Computed values

According to r2SCAN, trigonal Hf$_{3}$C$_{2}$O [No. 164] has a min. optical phonon freq. at Γ (imag. as negative) of 92.20 1/cm. At the SevenNet-0 (machine-learned potential) level, tetragonal EuAgTeF [No. 129] (lattice fixed to that of EuAgSeF) shows a min. optical phonon freq. at Γ (imag. as negative) of 56.15 1/cm. According to LDA, tetragonal RbMg$_{4}$P$_{2}$As [No. 123] (uniaxially strained by +3.6% along [100], zero transverse strain) has a min. optical phonon freq. at Γ (imag. as negative) of 23.62 1/cm. At the MACE-MPA-0 (machine-learned potential) level, orthorhombic ordered Ga$_{0.75}$Al$_{0.25}$P$_{0.75}$Sb$_{0.25}$ [No. 38] shows a min. optical phonon freq. at Γ (imag. as negative) of 60.09 1/cm. According to r2SCAN, tetragonal ordered MgS$_{0.5}$Te$_{0.5}$ [No. 122] (at 3 GPa) has a min. optical phonon freq. at Γ (imag. as negative) of 65.78 1/cm, a lattice thermal conductivity at 300 K, averaged over x, y and z of 7.426 W/(m·K), a κ$_{ph}$(300 K) perpendicular to the c axis of 7.532 W/(m·K), a c-axis lattice thermal conductivity at 300 K of 7.214 W/(m·K) and a directionally averaged lattice thermal conductivity at 300 K without isotope scattering of 7.698 W/(m·K). At the r2SCAN level, cubic Mg-Cu-Al compound MgCu$_{4}$Al [No. 216] shows a min. optical phonon freq. at Γ (imag. as negative) of 79.35 1/cm. According to r2SCAN+D3(BJ), InGeBiS [P3m1] has a min. optical phonon freq. at Γ (imag. as negative) of 41.87 1/cm. According to PET-MAD-S 1.6 (machine-learned potential), tetragonal silver indium bromide (AgInBr$_{4}$) [No. 82] (at 3 GPa) has a min. optical phonon freq. at Γ (imag. as negative) of 39.94 1/cm.